1. Cd4SeTe2S (space group Pm): r2SCAN electron effective mass 0.10 m_e
2. CsRbNiCl5 (space group Imm2): SOGGA hole mass (harmonic mean over directions) 1.778 m_e, shear modulus (Hill average) 6.54 GPa, Young's modulus (Hill average) 16.69 GPa, highest zone-centre vibration of the computed cell 364.7 cm⁻¹, largest spin moment on one atom 0.639 μB, Poisson's ratio (Hill average) 0.276
3. Ti6N2O (10-10) (space group P-31m), film thickness 8.9 Å: HSE06 (remark: doubtful: it includes the strain energy of another functional's geometry) surface energy 2.86 J/m2
4. SrCu2O3 (space group Pmmn), Br substituting for O (Br_O) (6-fold site), 1 of 24 replaced: r2SCAN density of states within about 0.4 eV of the Fermi level 0.309 states/eV per atom
5. Sc3Pd2Cu (space group P-3m1): r2SCAN+SOC density of states within about 0.4 eV of the Fermi level 0.659 states/eV per atom
6. Ag2Cu3F8 (110) (space group C2/m), film thickness 5.1 Å: HSE06 calculated band gap 3.50 eV
7. GaFeN2 (space group P-4m2): r2SCAN density 6.018 g/cm³, mean distance to the nearest neighbour 1.882 Å, mean distance from Ga to its 4 nearest neighbours 1.947 Å, mean distance from Fe to its 4 nearest neighbours 1.861 Å
8. Y2ScGe2 (100) (space group P4/mbm), film thickness 14.5 Å: PBEsol work function 3.14 eV
9. In2Ga4P5As (space group P3m1), Pb substituting for Ga (Pb_Ga) (site 2 of 4), 1 of 16 replaced: HSE06 (remark: doubtful: it includes the strain energy of another functional's geometry) substitution energy 2.19 eV
10. Ir8AgPtCu2 (space group Imm2): r2SCAN mean distance from Pt to its 12 nearest neighbours 2.719 Å
11. Ni12P5 (space group P-1), neutral Ni antisite on the P site (Ni_P) (10-fold site), in the phosphorus-rich limit, using a cell of 34 atoms: r2SCAN+rVV10 formation energy 3.16 eV
12. ScPd7P2 (space group I4/mmm): PBEsol density of states within about 0.4 eV of the Fermi level 0.364 states/eV per atom
13. HfTi2O6 (space group Cm): DD-RSH-CAM calculated widest gap near the Fermi level 5.096 eV, calculated gap between filled and empty levels 5.096 eV
14. CrO2F2 (space group P2_1/c), Nb substituting for Cr (Nb_Cr), 1 of 8 replaced: r2SCAN+rVV10 (remark: doubtful: this method may have relaxed the cell to another structure than the given one) lattice constant a 7.681 Å, lattice constant b 4.296 Å, lattice constant c 8.382 Å, mean distance from the doped site to its 4 nearest neighbours 1.842 Å, change in volume per atom 0.662 %
15. ZrCo2Al (space group Fm-3m), (110) surface, 6.4 Å film: HSE06 (remark: doubtful) work function 3.78 eV
16. Ga2BN2P (100) (space group Imm2), film thickness 9.6 Å: r2SCAN ionization potential 5.52 eV